| formula | case | theory | remark | r(Ge–F) for the newly formed bond, product [angstrom] | r(Ge–H) for the newly formed bond, product [angstrom] |
|---|---|---|---|---|---|
| Si0.5Ge0.5(100) (2×1) reconstruction with one H on each atom of the dimers | etch step (*Ge)2(*SiH)GeH + HF(g) → (*Ge)(*SiH)GeHF + *GeH (HF breaking the Ge-Ge back bond), lateral cell area of 1.22 nm² | r²SCAN+rVV10 | one random arrangement of the alloy | 1.76 | 1.53 |